Calculated properties

* SnGe3S2Te2 (Pm), Pb substituting for Ge (next to 1 S), 1 in 12: DFT-LDA (remark: doubtful: it includes the strain energy of another functional's geometry) substitutional energy -0.4 eV
* LaRhAgGa2 (Cmme), point defect Au(Ag), sublattice concentration 1/6: HSE06 hybrid DFT (remark: doubtful: it includes the strain energy of another functional's geometry) substitutional energy -0.9 eV
* 1T-palladium ditelluride, point defect P(Te), sublattice concentration 1/18: r2SCAN meta-GGA substitutional energy 0.8 eV
* BeZn3O4 (Pmn21), point defect In(Zn) (site 1 of 2), sublattice concentration 1/12: r2SCAN meta-GGA substitutional energy 1.5 eV
* Cd5HgS4Te2 (P1), Cl substituting for S (site 3 of 4), 1 in 16: r²SCAN+SOC (remark: doubtful: it includes the strain energy of another functional's geometry) substitutional energy 0.2 eV
* Mg4Ag2Cu (R-3m), point defect Al(Mg) (11-fold site), sublattice concentration 1/16: DFT-LDA (remark: doubtful: it includes the strain energy of another functional's geometry) substitutional energy 0.0 eV
* triclinic CaSi2O5, point defect Sn(Si) (site 5 of 5), sublattice concentration 1/8: GGA-PBEsol substitutional energy 5.2 eV
* Be12Pd (I4/mmm), point defect Ni(Pd), sublattice concentration 1/4: GGA-PBEsol substitutional energy 0.9 eV
* ordered Sn0.5Si0.5O2 (Cmmm), point defect S(O) (3-fold site), sublattice concentration 1/16: HSE06 hybrid DFT substitutional energy 4.2 eV
* InAlAsSb (R3m), Zn substituting for Al, 1 in 7: WC (remark: doubtful: it includes the strain energy of another functional's geometry) substitutional energy 1.1 eV
* Ba2Mg4Sn3Ge (C222), Au substituting for Mg (site 3 of 3), 1 in 12: r2SCAN meta-GGA substitutional energy 0.0 eV
* ZrPd6Ga (P4/mmm), point defect Ag(Pd) (next to 2 Ga, 8 Pd and 2 Zr), sublattice concentration 1/24: HSE06 hybrid DFT (remark: doubtful: it includes the strain energy of another functional's geometry) substitutional energy 0.8 eV
* ZrMo2VS8 (Pmm2), point defect Te(S) (next to 2 Mo and 1 V), sublattice concentration 1/16: MS-B86bl (remark: doubtful: it includes the strain energy of another functional's geometry) substitutional energy 0.5 eV
* ScOsGe (P-62m), point defect Si(Ge) (next to 6 Os and 3 Sc), sublattice concentration 1/9: DFT-LDA (remark: doubtful: it includes the strain energy of another functional's geometry) substitutional energy -1.3 eV
* Ti2W3C2N3 (P3m1), point defect O(C) (next to 6 W), sublattice concentration 1/8: GGA-PBEsol substitutional energy 0.6 eV
* La2MoO6 (I41/acd), Cu substituting for Mo, 1 in 4: r²SCAN+rVV10 (remark: doubtful: it includes the strain energy of another functional's geometry) substitutional energy 11.5 eV